## adsorbate-free Ru(0001), surface Ru atom (bonded to 9 Ru, and to Cl and W of the adsorbate; 0.1 Å above the adsorbate-free surface's top heavy atom; one of 2 alike) beside intact adsorbed WCl5, θ = 0.99 nm⁻²
r2SCAN on r2SCAN+rVV10 geometries results
remark: at best metastable, as a reacted form is lower
Bader charge on Ru in the ground state: 0.04 e
QTAIM charge of Ru in the presence of the core hole, including the hole's charge: -0.24 e